Al_Ru substitution at the Σ3 (112)[11̄0] STGB in CsCl-type RuAl, 1.15 solute atoms per nm²
functional: GGA-PBEsol
remark: not checked against measurements
ΔE_seg, most stable site, referenced to the like site in bulk RuAl (negative for binding): -0.69 eV